Simulation summary

HSE06 run on As2 Au1 I8 Na1 (space group C2, no. 5) finished: calculated band-gap energy = 2.3 eV